Calculated properties

| compound | symmetry | system | functional | remark | energy of substitution [eV] |
|---|---|---|---|---|---|
| Sc$_3$ZnAl$_2$ | P4/mmm, no. 123 | $\mathrm{Ga_{Zn}}$, 1 out of 4 | DFT-r2SCAN | doubtful | -0.5 |